Q: What does ωB97M-V//r2SCAN+rVV10 give for CoCp(CO)2 adsorbed on amorphous HfO2 with 6.7 F per nm² (coverage 0.84 per nm², intact) (remark: not checked against measurements; one small patch, and a learned potential made the glass; the surface is metastable, as it has a lower form)?
A: The adsorption energy (negative if bound) is -1.30 eV.

Task: estimate the rev-vdW-DF2 result for atomic Cl adsorbed on Si-terminated tetragonal WSi2(112) precovered with 8.0 Cl per nm² (1.24 nm² cell) (remark: this method missed its lab check on clean surfaces; the surface itself rearranges; the layer rearranges into a lower form than its reference; the layer has a lower arrangement that the search missed; may include a further rebuilding of the surface).
Answer: adsorption energy (negative if bound) -2.95 eV